Calculations on In$_{\mathrm{Pt}}^{×}$ in SrMg$_{2}$PtIn [I4mm, #107] (simulation box of 25 atoms) with HSE03 yield a density of states within about 0.4 eV of the Fermi energy of 0.471 states/eV per atom.
With r2SCAN+SOC, we obtain for Zr$_{3}$IrRhNiAl$_{3}$ [P3, #143] a density of states within about 0.4 eV of the Fermi energy of 0.489 states/eV per atom.
Calculations on a neutral Ag vacancy (site 5 of 7) in Ag14SnGe [Amm2] (32-atom cell) with HSE06 yield a density of states within about 0.4 eV of the Fermi energy of 0.265 states/eV per atom.
With r²SCAN, we obtain for C$_{\mathrm{i}}^{×}$ in TiCuAl$_{6}$ [Cmmm, #65] (simulation box of 32 atoms) a density of states within about 0.4 eV of the Fermi energy of 0.378 states/eV per atom.
With OFR2, we obtain for Vac$_{\mathrm{Ti}}^{×}$ in MgTiPt$_{6}$ [P4/mmm, #123] (simulation box of 32 atoms) a density of states within about 0.4 eV of the Fermi energy of 0.736 states/eV per atom.
Calculations on Vac$_{\mathrm{Ni}}^{×}$ (next to 12 Ni) in Ni$_{7}$Al [Fm$\bar{3}$m, #225] (simulation box of 32 atoms) with r2SCAN+rVV10 yield a density of states within about 0.4 eV of the Fermi energy of 0.932 states/eV per atom, a DOS spin polarization near E$_{F}$ of -64.79 %, a net spin magnetic moment per cell of 15.87 μ_B and a highest spin moment of any atom of 0.959 μ_B.
With r²SCAN, we obtain for Fe$_{\mathrm{Ni}}$ (10-fold site) in LaZrNi$_{4}$Ga$_{2}$ [P$\bar{6}$m2, #187] (with 25% iron) a density of states within about 0.4 eV of the Fermi energy of 0.709 states/eV per atom, a DOS spin polarization near E$_{F}$ of -8.75 %, a net spin magnetic moment per cell of 3.428 μ_B and a highest spin moment of any atom of 2.846 μ_B.
Calculations on Ca$_{\mathrm{Mg}}$ in MgNiAu$_{6}$ [P4/mmm, #123] (on 1 of 4 sublattice sites) with HSE06 yield a density of states within about 0.4 eV of the Fermi energy of 0.299 states/eV per atom.